Computed values

Within GGA-PBE, ordered Ta1.5Nb0.5O5 [Pm] (shear strain of +3% between the [100] and [001] directions) is found to have a strain energy of 2.234 meV/atom and a shear stress τ of 1.677 GPa. Within SevenNet-0 (machine-learned potential), CdHgZnS3 [P3m1] (-1.2% equibiaxial strain in (0001)) is found to have a strain energy of 2.066 meV/atom and a mean in-plane stress (negative in compression) of -1.141 GPa.